DFT results

compound; space group; system; method; remark; result
wurtz-stannite Ag₂CdGeS₄; -; Cd monovacancy (V_Cd); r2SCAN with HSE06 band edges; further charges may be stable; "unpaired electron number in the q = 0 state 0.00; unpaired electron number in the q = -1 state 1; unpaired electron number in the q = -2 state 0.00"
Ag₃VSe₃S; #160; Fe-for-vanadium substitution (Fe_V); r2SCAN+rVV10 with HSE06 band edges; -; "unpaired electron number in the q = 0 state 3; unpaired electron number in the q = -1 state 4; unpaired electron number in the q = -2 state 5"
BaBi₂B₄O₁₀; #14; Be-for-B substitution (Be_B), 4e site (0.2, 0.13, 0.66); r2SCAN with HSE06 band edges; further charges may be stable; "unpaired electron number in the q = 0 state 1; unpaired electron number in the q = -1 state 0.00"
brannerite-type MgV2O6; C2/m; Al on Mg's site; r2SCAN with HSE06 band edges; further charges may be stable; "unpaired electron number in the q = +1 state 0.00; unpaired electron number in the q = 0 state 1"
ZnAl2Te4; I-4; V on Zn's site; r2SCAN+rVV10 with HSE06 band edges; further charges may be stable; "unpaired electron number in the q = +1 state 2; unpaired electron number in the q = 0 state 3; unpaired electron number in the q = -1 state 4"
Cd₂Ge₂As₃P; #5; antisite Ge on the Cd sublattice (Ge_Cd); r2SCAN+rVV10 with HSE06 band edges; further charges may be stable; "unpaired electron number in the q = +2 state 0.00; unpaired electron number in the q = +1 state 1; unpaired electron number in the q = 0 state 0.00"
MgCd3S4; P-43m; V on Mg's site; r2SCAN+rVV10 with HSE06 band edges; -; "unpaired electron number in the q = +2 state 1; unpaired electron number in the q = +1 state 2; unpaired electron number in the q = 0 state 3"
defect chalcopyrite ZnGa2S4; I-4; S on Ga's site, site 2c at 0 0.5 0.25; r2SCAN with HSE06 band edges; further charges may be stable; "unpaired electron number in the q = +3 state 0.00; unpaired electron number in the q = +2 state 1; unpaired electron number in the q = +1 state 0.00; unpaired electron number in the q = 0 state 1; unpaired electron number in the q = -1 state 0.00; unpaired electron number in the q = -2 state 1"
alpha-quartz GeO2; P3121; Cl on O's site; r2SCAN with HSE06 band edges; -; "unpaired electron number in the q = +1 state 0.00; unpaired electron number in the q = 0 state 1; unpaired electron number in the q = -1 state 0.00"
Sr₃AlP₃; #64; antisite Al on the P sublattice (Al_P), Wyckoff position 8f (0, 0.21, 0.4); r2SCAN+rVV10 with HSE06 band edges; -; "unpaired electron number in the q = +4 state 0.00; unpaired electron number in the q = +3 state 1; unpaired electron number in the q = +2 state 0.00; unpaired electron number in the q = -1 state 1"
alpha-zinc pyrovanadate; -; Mn-for-Zn substitution (Mn_Zn); r2SCAN with HSE06 band edges; Its formation energy is below zero at every Fermi level, so either the crystal takes up this defect in bulk, or a competing phase that would limit it isn't listed; "unpaired electron number in the q = +2 state 3; unpaired electron number in the q = +1 state 4; unpaired electron number in the q = 0 state 5"
CaB₄S₇; #31; Cl-for-S substitution (Cl_S), on the 4b lattice site at 0.12, 0.33, 0.47; r2SCAN with HSE06 band edges; -; "unpaired electron number in the q = +1 state 0.00; unpaired electron number in the q = 0 state 1; unpaired electron number in the q = -1 state 0.00"
Rb₆InP₃S₁₄; #15; H interstitial (Hᵢ); r2SCAN+rVV10 with HSE06 band edges; -; "unpaired electron number in the q = +1 state 0.00; unpaired electron number in the q = 0 state 1; unpaired electron number in the q = -1 state 0.00"
zinc blende GeSi; #216; Cr interstitial (Crᵢ); r2SCAN with HSE06 band edges; -; "unpaired electron number in the q = +1 state 5; unpaired electron number in the q = 0 state 4"
Na₄AgF₅; #71; Ag monovacancy (V_Ag); r2SCAN with HSE06 band edges; "further charges may be stable; Its formation energy is below zero at every Fermi level, so either the crystal takes up this defect in bulk, or a competing phase that would limit it isn't listed"; "unpaired electron number in the q = 0 state 1; unpaired electron number in the q = -1 state 0.00"
Sr₆Y₂Ga₄O₁₅; #5; Mg-for-Ga substitution (Mg_Ga), direct coordinates 0.19 0.07 0.76, Wyckoff symbol 4c; r2SCAN with HSE06 band edges; -; "unpaired electron number in the q = +2 state 1; unpaired electron number in the q = +1 state 0.00; unpaired electron number in the q = 0 state 1; unpaired electron number in the q = -1 state 0.00"
LiZn(CO₃)(OH); #31; Mg-for-Li substitution (Mg_Li); r2SCAN with HSE06 band edges; further charges may be stable; "unpaired electron number in the q = +1 state 0.00; unpaired electron number in the q = 0 state 1"
Cd₂Sn₂SbP₃; #5; Nb-for-Sn substitution (Nb_Sn); r2SCAN+rVV10 with HSE06 band edges; -; "unpaired electron number in the q = +1 state 0.00; unpaired electron number in the q = 0 state 1"
YScO₂(O₂); #8; Sc monovacancy (V_Sc); r2SCAN with HSE06 band edges; further charges may be stable; "unpaired electron number in the q = -2 state 1; unpaired electron number in the q = -3 state 0.00"
zinc aluminate spinel; -; Al monovacancy (V_Al); r2SCAN with HSE06 band edges; -; "unpaired electron number in the q = -2 state 1; unpaired electron number in the q = -3 state 0.00"
monoclinic lanthanum monosilicate; -; Cl-for-O substitution (Cl_O), 4e site (0.11, 0.13, 0.95); r2SCAN with HSE06 band edges; -; "unpaired electron number in the q = +1 state 0.00; unpaired electron number in the q = 0 state 1"
Ba5V3O12F; P63/m; F vacancy; r2SCAN with HSE06 band edges; -; "unpaired electron number in the q = +1 state 0.00; unpaired electron number in the q = 0 state 1; unpaired electron number in the q = -1 state 2"
As₂SO₆; #18; Cr-for-As substitution (Cr_As); r2SCAN+rVV10 with HSE06 band edges; -; "unpaired electron number in the q = +2 state 1; unpaired electron number in the q = +1 state 2; unpaired electron number in the q = 0 state 3; unpaired electron number in the q = -1 state 4; unpaired electron number in the q = -3 state 2"
Ga₂TeSe₄; #87; Br-for-Se substitution (Br_Se); r2SCAN+rVV10 with HSE06 band edges; -; "unpaired electron number in the q = +1 state 0.00; unpaired electron number in the q = 0 state 1; unpaired electron number in the q = -1 state 0.00"
SrMg₂As₂; #164; C-for-As substitution (C_As); r2SCAN+rVV10 with HSE06 band edges; further charges may be stable; "unpaired electron number in the q = 0 state 1; unpaired electron number in the q = -1 state 0.00"
GeSi₃; #115; N-for-Ge substitution (N_Ge); r2SCAN with HSE06 band edges; -; "unpaired electron number in the q = +1 state 0.00; unpaired electron number in the q = 0 state 1; unpaired electron number in the q = -1 state 0.00"
frankdicksonite (barium difluoride); -; Na-for-Ba substitution (Na_Ba); r2SCAN with HSE06 band edges; further charges may be stable; "unpaired electron number in the q = 0 state 1; unpaired electron number in the q = -1 state 0.00"
CaMg(AsO4)F; C2/c; Mg vacancy; r2SCAN with HSE06 band edges; -; "unpaired electron number in the q = +3 state 1; unpaired electron number in the q = +2 state 2; unpaired electron number in the q = -1 state 1; unpaired electron number in the q = -2 state 0.00"
double perovskite La₂MgPtO₆; -; La monovacancy (V_La); r2SCAN with HSE06 band edges; further charges may be stable; "unpaired electron number in the q = -2 state 1; unpaired electron number in the q = -3 state 0.00"
CsAsSe₂; #61; antisite Se on the As sublattice (Se_As); r2SCAN+rVV10 with HSE06 band edges; -; "unpaired electron number in the q = +1 state 0.00; unpaired electron number in the q = 0 state 1; unpaired electron number in the q = -1 state 0.00"
InAlP₂; #115; P monovacancy (V_P); r2SCAN with HSE06 band edges; -; "unpaired electron number in the q = +3 state 0.00; unpaired electron number in the q = +1 state 0.00; unpaired electron number in the q = 0 state 1; unpaired electron number in the q = -1 state 0.00; unpaired electron number in the q = -2 state 1"
Pb₂O₃ (dilead trioxide); #14; C-for-O substitution (C_O), 4e site (0.06, 0.07, 0.36); r2SCAN with HSE06 band edges; further charges may be stable; "unpaired electron number in the q = +4 state 0.00; unpaired electron number in the q = +3 state 1; unpaired electron number in the q = +2 state 0.00; unpaired electron number in the q = 0 state 0.00; unpaired electron number in the q = -1 state 1; unpaired electron number in the q = -2 state 0.00"